{"compound": "HfSnS3Se", "space_group": "Imm2", "system": "Br substitutional on S (site 1 of 3), substitution level 1/12", "method": "r²SCAN", "substitution energy E_sub [eV]": -0.56}
{"compound": "CuWO3F2", "space_group": "P21/m", "system": "Ni substitutional on Cu, substitution level 1/4", "method": "PBEsol", "substitution energy E_sub [eV]": -0.05}
{"compound": "Ru2Al3", "space_group": "I4/mmm", "system": "Na substituting for Ru, 1 in 10", "method": "rev-vdW-DF2", "remark": "doubtful: it includes the strain energy of another functional's geometry", "substitution energy E_sub [eV]": 3.18}
{"compound": "TaMoFe4", "space_group": "F-43m", "system": "Mn substituting for Mo, 1 in 4", "method": "PBEsol", "substitution energy E_sub [eV]": 0.34}
{"compound": "ZrTaIr2Si2", "space_group": "P21/m", "system": "Mo substituting for Ta, 1 in 4", "method": "r2SCAN+SOC", "remark": "doubtful: it includes the strain energy of another functional's geometry", "substitution energy E_sub [eV]": 0.78}
{"compound": "GaAl5PAs5", "space_group": "Pmm2", "system": "Ge substituting for P, 1 in 4", "method": "r²SCAN", "substitution energy E_sub [eV]": 2.11}
{"compound": "Si7CGe6", "space_group": "R3", "system": "Al substitutional on Si (site 2 of 3), substitution level 1/14", "method": "HSE06", "remark": "doubtful: it includes the strain energy of another functional's geometry", "substitution energy E_sub [eV]": 0.35}
{"compound": "rhombohedral LiNbO3", "space_group": "R3c", "system": "Te substitutional on Li, substitution level 1/8", "method": "r2SCAN+D3(BJ)", "remark": "doubtful: it includes the strain energy of another functional's geometry", "substitution energy E_sub [eV]": 8.75}